* lead chromium fluoride PbCrF6 (R-3m, no. 166): WC energy of formation -2.65 eV/atom
* ordered Cd0.5Hg0.5Se0.5Te0.5 (P-6m2, no. 187): LDA (remark: doubtful: it includes the strain energy of another functional's geometry) energy of formation -0.18 eV/atom
* manganese vanadium fluoride MnVF6 (R-3, no. 148): r²SCAN energy of formation -3.08 eV/atom
* calcium yttrium selenide CaYSe2 (P4/mmm, no. 123): revTPSS energy of formation -2.02 eV/atom
* Rb3TaS2Se2 (Fmm2, no. 42): GGA-PBEsol energy of formation -1.17 eV/atom
* ordered CdS0.25Se0.5Te0.25 (P-4m2, no. 115): LDA energy of formation -0.51 eV/atom
* ordered ZnS0.5Se0.25Te0.25 (C2/m, no. 12): r²SCAN energy of formation -0.50 eV/atom
* ordered Cs0.5Rb0.25K0.25H (P4/mmm, no. 123): rev-vdW-DF2 energy of formation 0.00 eV/atom
* La2AgGa3 (Cm): SG4 energy of formation -0.62 eV/atom
* intermetallic CuNbAl2 (P4/mmm, no. 123): GGA-PBEsol energy of formation -0.36 eV/atom
* Ta2Nb2CN3 (Pmm2): HSE (remark: doubtful: it includes the strain energy of another functional's geometry) energy of formation -1.04 eV/atom
* ScGaN2 (P2/m): r2SCAN+D3(BJ)-ATM (remark: doubtful: it includes the strain energy of another functional's geometry) energy of formation -1.20 eV/atom
* magnesium copper silicide MgCuSi (P4/nmm, no. 129): GGA-PBEsol energy of formation -0.19 eV/atom
* intermetallic LaGaZn (C2/m, no. 12): GGA-PBEsol energy of formation -0.55 eV/atom
* intermetallic Zr2MoAg (P4/mmm, no. 123): HSE energy of formation -0.07 eV/atom
* francium zinc fluoride Fr2ZnF4 (I4/mmm, no. 139): GGA-PBEsol energy of formation -2.53 eV/atom